Simulation summary

Crystal & System & Method & Remark & 0 K dissociation energy [eV] \\
\hline
gas-phase dissociation SbEt⁺ → Sb + C2H5⁺ & - & ωB97M-V//ωB97X-D3(BJ) & not checked against measurements & 2.18 \\
gas-phase dissociation Ti(OMe)4(OH2)⁺ → Ti(OMe)4⁺ + H2O & - & ωB97M-V//ωB97X-D3(BJ) & not checked against measurements & 0.83 \\
formation of the Rh(SiH$_3$)⁻ product ion from gas-phase Rh(SiH$_3$)(CO)⁻ by CO loss & - & ωB97M-V//ωB97X-D3(BJ) & not checked against measurements & 1.99 \\
SiF$_2$ClI⁺ → I⁺ + SiF$_2$Cl in the gas phase & - & ωB97M-V//ωB97X-D3(BJ) & not checked against measurements & 3.57 \\
the gas-phase dissociation MgCp(SMe)⁻ → MgCp⁻ + SMe & - & ωB97M-V//ωB97X-D3(BJ) & not checked against measurements & 2.46 \\
reaction AuH⁺(g) → Au⁺(g) + H(g) & - & ωB97M-V//ωB97X-D3(BJ) & not checked against measurements; unsure, as CCSD(T) disagrees & 1.93 \\
gas-phase dissociation RhCp(CO)2⁺ → RhCp(CO)⁺ + CO & - & ωB97M-V//ωB97X-D3(BJ) & not checked against measurements; far from the other functionals & 1.59 \\
dissociation of SiCl$_2$(OH)$_2$⁻ into SiCl(OH)$_2$⁻ and Cl in the gas phase & - & ωB97M-V//ωB97X-D3(BJ) & not checked against measurements & 2.93 \\
gas-phase dissociation NH2Br⁻ (in loosely held pieces) → NHBr⁻ (as loosely held pieces) + H & - & ωB97M-V//ωB97X-D3(BJ) & not checked against measurements & 3.89 \\
the gas-phase dissociation CF3CHO⁺ → CF3⁺ + HCO & parent molecule: trifluoroacetaldehyde & ωB97M-V//ωB97X-D3(BJ) & not checked against measurements & 1.45 \\
MoI$_4$⁺ → I⁺ + MoI$_3$ in the gas phase & - & ωB97M-V//ωB97X-D3(BJ) & not checked against measurements; includes a large, rough spin-orbit shift; unsure, as CCSD(T) disagrees & 4.13 \\
dissociation of AuS⁻ into Au⁻ and S in the gas phase & - & ωB97M-V//ωB97X-D3(BJ) & not checked against measurements; unsure, as CCSD(T) disagrees; includes a large, rough spin-orbit shift & 3.06 \\
reaction SeI$_3$⁺(g) → SeI$_2$⁺(g) + I(g) & - & ωB97M-V//ωB97X-D3(BJ) & not checked against measurements & 1.20 \\
the gas-phase dissociation TaCl4(NHtBu)⁺ → TaCl3(NHtBu) + Cl⁺ & - & ωB97M-V//ωB97X-D3(BJ) & not checked against measurements; the ion is at best metastable & 7.95 \\
gas-phase dissociation Rh(NMe2)3⁺ → Rh(NMe2)2⁺ + NMe2 & - & ωB97M-V//ωB97X-D3(BJ) & not checked against measurements; the double hybrid and the other functionals disagree; a structure keeps a stray imaginary mode; a ground state's spin is unsure; spin-contaminated & 2.20 \\
gas-phase fragmentation reaction [GeH$_2$(AsH$_3$)]⁺ → [AsH$_3$]⁺ + GeH$_2$ & - & ωB97M-V//ωB97X-D3(BJ) & not checked against measurements & 2.66 \\
the gas-phase dissociation CoCp(PH3)⁺ → Co(PH3)⁺ + Cp & - & ωB97M-V//ωB97X-D3(BJ) & not checked against measurements & 3.28 \\
gas-phase dissociation BH(OMe)⁺ → B(OMe)⁺ + H & - & ωB97M-V//ωB97X-D3(BJ) & not checked against measurements & 5.07 \\
the gas-phase dissociation GaH3(OMe2)⁻ (in loosely held pieces) → GaH3⁻ + Me2O & - & ωB97M-V//ωB97X-D3(BJ) & not checked against measurements; the ion is at best metastable; a dipole-bound anion wouldn't show in this basis & 0.21 \\
gas-phase fragmentation reaction [RuBr$_2$(CO)]⁺ → [CO]⁺ + RuBr$_2$ & - & ωB97M-V//ωB97X-D3(BJ) & not checked against measurements; a ground state's spin is unsure & 6.36 \\
the gas-phase dissociation MoO2Br⁻ → MoOBr⁻ + O & - & ωB97M-V//ωB97X-D3(BJ) & not checked against measurements; a ground state's spin is unsure & 7.14 \\
gas-phase fragmentation reaction [Ni(CO)$_3$(NH$_3$)]⁺ → [NH$_3$]⁺ + Ni(CO)$_3$ & - & ωB97M-V//ωB97X-D3(BJ) & not checked against measurements; the double hybrid and the other functionals disagree & 3.99 \\
gas-phase dissociation GeMe3(NCO)⁺ → GeMe2(NCO)⁺ + CH3 & - & ωB97M-V//ωB97X-D3(BJ) & not checked against measurements & 0.72 \\
CHI$_2$⁺ → I⁺ + CHI in the gas phase & - & ωB97M-V//ωB97X-D3(BJ) & not checked against measurements; a ground state's spin is unsure & 4.91 \\